## Si (111) with an Y5Si3 overlayer, with segregated Au
r²SCAN with HSE06 band edges results
remark: this method failed its lab check
electron barrier: 0.26 eV
hole barrier: 0.86 eV

## AlP (110) [F-43m] grown on ZnSnP2 (110) [I-42d], coincidence cell 4
r²SCAN+rVV10 results
work of separation: 1.20 J/m²
shortest distance across: 2.23 Å
interface dipole: -0.04 eV

## c-BN (110) with a ScAs overlayer
r2SCAN results
interface energy: 2.89 J/m²

## I41/amd ZrSiO4(110) on C2/m In2Ge2O7(110)
r²SCAN+rVV10 with HSE06 band edges results
valence offset (film less substrate): 0.27 eV
conduction offset (film less substrate): 2.89 eV

## BaTiO3/SrZr0.5Hf0.5O3 interface on BaTiO3(001)
a dielectric-dependent hybrid+SOC results
remark: this method failed a lab check: barrier for electrons
electron barrier from the first layer into the second: 2.108 eV

## amorphous Si0.7Nd0.3O1.85 on GaN
dielectric-dependent PBE0 results
remark: a learned potential made the glass; 4f levels left out
calculated insulator gap: 7.793 eV

## Pnma Ru2Si(001) on Fm-3m ThO2(111)
r²SCAN+rVV10 results
remark: this method failed a lab check: work of separation
work of separation: 1.12 J/m²

## Ru(0001) on Ta3N5(011) (pseudobrookite structure)
r²SCAN+rVV10 results
spacing: 1.41 Å

## crystalline V3ScN4 on HfO2, with 7 O/nm² at the interface
r²SCAN with HSE06 band edges results
remark: a learned potential made the glass; doubtful
hole barrier: 4.226 eV

## Fm-3m ZrB12(110) on F-43m LiAlGe(110)
r²SCAN+rVV10 results
remark: this method failed a lab check: work of separation
work of separation: 2.31 J/m²

## ML BiOI/Pt3Sn (111) interface
r²SCAN+rVV10 results
unrelaxed work of separation: 0.369 J/m²
spacing: 3.464 Å
work function of the contact: 5.191 eV
change of vacuum level on adding the sheet: -0.382 eV

## crystalline W3ZrN4 on amorphous HfO2 with 7 O/nm² between them
r2SCAN results
remark: a learned potential made the glass; this method failed its lab check
effective work function: 4.974 eV